Calculated properties

rev-vdW-DF2//r²SCAN+rVV10 run on clean C54-TiSi₂(001), reaction SiMe2(NMe2)2 → C6H17N2Si* + H* (by C-H scission; SiMe2(NMe2)2 = bis(dimethylamino)dimethylsilane), 1.57 nm² cell (remark: r2SCAN+rVV10 missed its lab check on barriers; the slab has a lower form) finished: activation barrier (from the adsorbed state) = 0.86 eV, transition-state energy (relative to the separated reactants) = -0.35 eV